When a Ni_B center in BN (space group F-43m, No. 216) (charge -1, spin 1, about Cs symmetry, nucleus: B with 4 N at 1.51 to 1.59 Å, 2.58 Å from the atom with the most spin, mean of 2 alike) is calculated with HSE06 hybrid DFT (remark: in a test radical the isotropic part was over 25% off the all-electron value), the principal ¹¹B hyperfine value (smallest in size) is 1.05 MHz, the principal ¹¹B hyperfine value (middle in size) is -2.22 MHz, the principal ¹¹B hyperfine value (largest in size) is -2.82 MHz and the core-polarization part of the isotropic ¹¹B hyperfine coupling is 0.26 MHz.